DFT results

crystal, case, theory, remark, result
gaseous As(OH)⁻, "doublet, anion of: hydroxoarsenic", ωB97X-D3(BJ), -, Hirshfeld partial charge on arsenic -0.70 e; q_Hirshfeld(OH) -0.29 e; Hirshfeld spin population ρ_spin(As) 0.90; integrated spin density on the OH ligand (Hirshfeld partitioning) 0.10
β-Si₃N₄(0001) with surface densities of 6.0 NH₂/nm² and 6.0 NH/nm², "etch step (*N)2(*NH)Si(NH2) + H2O(g) → (*N)(*NH)Si(NH2)(OH) + *NH (H2O breaking the Si-N back bond (to *N)), periodic surface cell, 1.50 nm² in area", transition-state theory on HSE06-D3(BJ)//r²SCAN+rVV10, r2SCAN+rVV10 missed its lab check on barriers; the saddle may be that of another motion, "log10 of the pseudo-first-order rate constant in s⁻¹ per free site, from the gas at 1 Torr and 25 °C -31.5; log10 of the pseudo-first-order rate constant in s⁻¹ per free site, from the gas at 1 Torr and 250 °C -17.5; log10 of the pseudo-first-order rate constant in s⁻¹ per free site, from the gas at 1 Torr and 600 °C -10.0; log10 of the surface reaction rate constant in s⁻¹ at 25 °C, from the adsorbed state -27.6; log10 of the surface reaction rate constant in s⁻¹ at 250 °C, from the adsorbed state -11.0; log10 of the surface reaction rate constant in s⁻¹ at 600 °C, from the adsorbed state -2.1"